crystal; space group; functional; remark; enthalpy of mixing ΔH_mix from the I4̄2d end members KCuH₂ and RbCuH₂ [meV per atom]
RbKCu2H4; F-43m; DFT-r2SCAN; doubtful: the cell and its end members may not have kept one structure; 3.236